Computed values

Si₄Ge₃C (space group #215) was studied in PET-OMAD-S (machine-learned potential), where its volume equals 17.9 Å³/atom.

Within LAK, N substituting for O (next to 1 Hf and 1 Ti) in HfGeTi2O8 (space group P3) (4.17% N) is found to have a total spin magnetic moment of the cell of 1 μB and a maximum local spin moment of 0.603 μB.

Within DFT (LDA), the (100) ScYO₃ surface (space group #12) (5.8 Å film) (remark: doubtful: it includes the strain energy of another functional's geometry) is found to have a surface energy of 0.97 J m-2.

Hf₄ZrSc₃Si₄Ge₄ (space group #8) was studied in DFT (LDA) (remark: doubtful: it includes the strain energy of another functional's geometry), where its formation energy per atom equals -0.87 eV/atom.

Within DFT-r2SCAN, Nb₆InPb (space group #200) is found to have a ρ_calc of 9.651 g/cm^3, a nearest-neighbor distance averaged over all atoms of 2.734 angstrom, an a-axis lattice constant of 5.329 angstrom, an average nearest-neighbor distance around Pb (CN = 12) of 2.982 angstrom and an average nearest-neighbor distance around In (CN = 12) of 2.976 angstrom.

Within DFT-PBE, MgCdZn₄O₆ (space group #8) is found to have a hole eff. mass (directional harmonic avg.) of 0.505 m_0 and a mixing energy relative to MgZn₂O₃ and CdZn₂O₃ in the Cmc21 structure of 9.606 meV per atom.

Within DFT-r2SCAN, the (110) surface of monteponite (CdO) (9.9 Å film) (remark: doubtful) is found to have a vacuum work function of 5.00 eV.

the (001) face-centered cubic Ru surface (9.4 Å film) was studied in DFT (LDA), where its vacuum work function equals 5.21 eV. As measured, Ru (P63/mmc) has a work function of 5.52 eV ((001) face, macroscopic work function).

the (111) Nb surface (7.5 Å film) was studied in rev-vdW-DF2, where its vacuum work function equals 3.94 eV. Experiment gives it a work function of 3.88 eV (bcc, single crystal, (111) face, thermionic emission).

As incorporated on the O sublattice (AsO) in MgO (1 in 16) was studied in r2SCAN+D4, where its total spin magnetic moment of the cell equals 1 μB and its maximum local spin moment equals 0.330 μB.

Within PET-MAD-S 1.6 (machine-learned potential), a substitutional Cd atom (CdIn) in bcc In (1 in 32) is found to have a substitution energy E_sub of 0.13 eV.

the (112̄0) TiP-type HfAs surface (3.8 Å film) was studied in DFT-PBEsol, where its vacuum work function equals 4.65 eV.

Within DFT-HSE06, a 2D sheet of As₃SbSe₃Te₃ (remark: doubtful) is found to have an E_vac − E_VBM of 5.65 eV.

Within SCAN, Hf₄CN₃ (space group #65) is found to have a mean density of states in a window of roughly ±0.4 eV centred on E_F of 0.242 states/eV per atom.

BaSnS₂ (space group #14) was studied in PBE+D3, where its calculated direct band gap equals 1.701 eV. Experimentally, it has a band gap of 2.4 eV (monoclinic).

A neutral O monovacancy (VO) (next to 2 Ta and 1 Y) in YScTa₂O₈ (space group #3) (24-atom cell, from the pure elements) was studied in DFT-PBEsol, where its formation energy E_f equals 6.03 eV.

Cl incorporated on the Te sublattice (ClTe) in CdHgSTe (space group #160) (1 in 7) was studied in DFT-PBEsol, where its a-axis lattice constant equals 4.364 angstrom, its cell length c equals 21.52 angstrom, its avg. dopant–NN distance (4 neighbors) equals 2.906 angstrom and its relative variation of the volume per atom equals 0.135 %.

Within DFT (LDA), the (110) surface of Pb2TeS (space group P4/mmm) (9.4 Å film) is found to have an electron affinity (EA) of 4.39 eV.

MnFe6 (space group C2/m) was studied in DFT-PBEsol, where its magnetization M equals 2.01 μB/atom.

The (100) surface of Mg5ZnO6 (space group C2/m) (12.7 Å film) was studied in DFT-PBEsol, where its nearest-neighbor distance averaged over all atoms equals 2.098 angstrom, its slab thickness d between the centres of the outermost atoms equals 10.66 angstrom and its shortest interatomic distance equals 2.081 angstrom.

Neutral Cu on the Al site (CuAl) in AlCu (space group #166) (32-atom cell) was studied in DFT-PBE, where its average displacement of first-nearest-neighbor atoms away from the defect site equals -0.021 angstrom and its largest displacement of a host atom equals 0.056 angstrom.

Within RPBE+D3, GeSi₂N₄ (space group #11) is found to have a calculated direct band gap of 3.566 eV.

Within DFT-PBEsol, AsTaO₄ (space group #7) is found to have an average nearest-neighbor distance around As (CN = 3) of 1.842 angstrom.

Within DFT (LDA), a 2D sheet of GeSiO₃ (space group #148) (2 layers) is found to have an E_vac − E_VBM of 5.67 eV.